Computed values

[LDA] Cu3Al in P63/mmc, neutral Al-on-Cu antisite, 24-atom cell: density of states within about 0.4 eV of the Fermi level = 0.294 states/eV per atom
[evGW0@PBEsol] rutile (TiO2): theoretical band gap = 3.97 eV [measured: band gap 3.0 eV (rutile, bulk)]
[r2SCAN+rVV10] monoclinic ordered In0.4Al0.6N in C2, Zn-for-Al substitution (site 1 of 2), site fraction 1/9: net spin moment of the cell = 1 μB, largest spin moment on one atom = 0.194 μB
[optB88-vdW] tantalum niobium silver sulfide (TaNbAgS4), sheet: density of states within about 0.4 eV of the Fermi level = 0.418 states/eV per atom
[r²SCAN] tetragonal cobalt iridium platinum silicide (Co3IrPt4Si4) in I-42m: density = 13.24 g/cm³, mean distance to the nearest neighbour = 2.301 Å, lattice constant a = 5.155 Å, lattice constant c = 11.91 Å, mean distance from Co to its 12 nearest neighbours = 2.570 Å, mean distance from Ir to its 12 nearest neighbours = 2.615 Å
[optPBE-vdW] La2Cu4P3 in I-4m2: density of states within about 0.4 eV of the Fermi level = 0.467 states/eV per atom
[HSE] inverse Heusler Fe2CoSi in F-43m (remark: doubtful: the run may have ended in a false, metastable or unconverged electronic or spin state): density of states within about 0.4 eV of the Fermi level = 0.532 states/eV per atom, spin polarisation near the Fermi level = -50.50 %, largest spin moment on one atom = 3.018 μB
[HSE] Sc2As in P-62m, (10-10) surface, 6.3 Å film: theoretical band gap = 0.00 eV